Simulation summary

C at the O position (CO) (3-fold site) in M-yttrium tantalate (space group C2/c) (dopant: C, 3.12%) was studied in r2SCAN+rVV10, where its total magnetic moment per cell equals 2 μ_B and its largest local magnetic moment (spin contribution) equals 1.027 μ_B.

Within r²SCAN, a neutral Ga-on-Sb antisite in Ga5As4Sb (space group I-4) (40-atom cell) (remark: doubtful) is found to have a total magnetic moment per cell of 0.249 μ_B and a largest local magnetic moment (spin contribution) of 0.037 μ_B.

Within r2SCAN+rVV10, triclinic Hf2Pt8AlNi5 (space group P1) (widely separated impurity pair) (remark: doubtful) is found to have a total magnetic moment per cell of 8.974 μ_B.

Within r2SCAN+rVV10, Pt at the Zn position (PtZn) (site 1 of 3) in 6H-zinc sulphide (dopant: Pt, 4.17%) (remark: doubtful: the moment doesn't fit the electron count, so bands are partly filled on this k-mesh) is found to have a total magnetic moment per cell of 1.778 μ_B and a largest local magnetic moment (spin contribution) of 0.750 μ_B.

Within LDA, neutral Li in an interstitial position (Li_i) in monoclinic rubidium chlorochromate (space group P21/c) (24 atoms/cell) is found to have a total magnetic moment per cell of 1 μ_B and a largest local magnetic moment (spin contribution) of 0.404 μ_B.

Hf at the Ta position (HfTa) in triclinic copper(II) tantalate (space group P-1) (1 out of 8) was studied in r²SCAN (remark: not the ground state), where its total magnetic moment per cell equals 3 μ_B and its largest local magnetic moment (spin contribution) equals 0.687 μ_B.

Within PBEsol, Ca substituting for Zr in ZrO2 (space group Pca21) (25% Ca) is found to have a total magnetic moment per cell of 2 μ_B and a largest local magnetic moment (spin contribution) of 0.525 μ_B.

Within r²SCAN, a neutral N vacancy (site 2 of 2) in orthorhombic BeSiN2 (space group Pna21) (32-atom cell) is found to have a total magnetic moment per cell of 1 μ_B and a largest local magnetic moment (spin contribution) of 0.183 μ_B.

Within r²SCAN, a neutral Ga-on-As antisite (GaAs) (site 4 of 6) in orthorhombic In2Ga5As6Sb (space group Imm2) (28 atoms/cell) (remark: doubtful) is found to have a total magnetic moment per cell of 0.422 μ_B and a largest local magnetic moment (spin contribution) of 0.040 μ_B.

Cl substituting for S (site 2 of 5) in MgCd4S5 (space group Cm) (1 in 15) was studied in BLYP (remark: doubtful), where its total magnetic moment per cell equals 0.001 μ_B and its largest local magnetic moment (spin contribution) equals 0.000 μ_B.

Within PBEsol, Mo substituting for Ga in chalcopyrite AgGaSe2 (space group I-42d) (1 in 10) (remark: doubtful: the moment doesn't fit the electron count, so bands are partly filled on this k-mesh) is found to have a total magnetic moment per cell of 1.25 μ_B and a largest local magnetic moment (spin contribution) of 0.754 μ_B.

Within HSE06, a neutral vacancy on the Pb sublattice (VPb) in triclinic CuPbF6 (space group P-1) (32 atoms/cell) (remark: doubtful: a missing or small moment may come from starting with too little spin, or none) is found to have a total magnetic moment per cell of 4 μ_B and a largest local magnetic moment (spin contribution) of 1.230 μ_B.